DFT results

With HSE06, we obtain for LaNiCuZn [R3m, rhombohedral] (at the lattice parameters of YNiCuZn) a density of states within about 0.2 eV of the Fermi level of 0.484 states/eV per atom and a mean Fermi velocity of 5.330 10⁵ m/s.
Calculations on NiAu4Ag [P4/mmm, tetragonal] ([100]–[001] shear strain: +3%) with r²SCAN (remark: without LO-TO splitting) yield a top optical phonon of 213 cm⁻¹.
Calculations on CsCaBN2 [I-4m2, tetragonal] with EV93 yield a theoretical smallest direct gap of 0.935 eV.
With PET-OMAD-S (machine-learned potential), we obtain for Pb2Ge3 [Imma, orthorhombic] a lowest optical phonon at the zone centre (negative if imaginary) of 13.86 cm⁻¹.
With vdW-DF-cx, we obtain for SnSe2 (tin diselenide) [R-3m, rhombohedral] (remark: without LO-TO splitting) a top optical phonon of 244 cm⁻¹.
Calculations on Ta2W5 [I4/mmm, tetragonal] with HSE06 yield a density of states within about 0.2 eV of the Fermi level of 0.321 states/eV per atom.
With Stillinger-Weber (force field), we obtain for Cd5ZnSSe5 [R3, rhombohedral] (under biaxial strain of +0.5% in the (0001) plane) a volume of 26.5 Å³ per atom.
Calculations on CrGeN2 [P63/mmc] with PET-OMat-S (machine-learned potential) (remark: without LO-TO splitting) yield a top optical phonon of 691 cm⁻¹.
With r2SCAN+D3(BJ)-ATM, we obtain for PTaO4 [Cm, monoclinic] (remark: doubtful) a mean electron mass of 0.69 electron masses.
With r²SCAN, we obtain for Y3Ru2In [P4/mmm] (+2% biaxial strain in the (110) plane, other dimensions held) a mean distance to the nearest neighbour of 3.001 Å, a shortest distance from Y to its first shell of neighbours of 2.915 Å and a longest distance from Y to its first shell of neighbours of 3.500 Å.
With MACE-MPA-0 (machine-learned potential), we obtain for MnCo5As [P4/mmm, tetragonal] an elastic constant C44 of 100.8 GPa, a Poisson's ratio (Hill average) of 0.307, a longitudinal speed of sound in a polycrystal of 5.359 km/s, a transverse speed of sound in a polycrystal of 2.826 km/s and an elastic Debye temperature of 411.1 K.
With r²SCAN, we obtain for Zr2S [P-3m1, trigonal] a resistivity from phonons at 300 K (in the basal plane) of 42.32 μΩ cm, a resistivity from phonons at 300 K (along c) of 20.02 μΩ cm, an electron-phonon coupling constant λ of 0.228 and an electrons' mean free path at 300 K of 9.150 nm.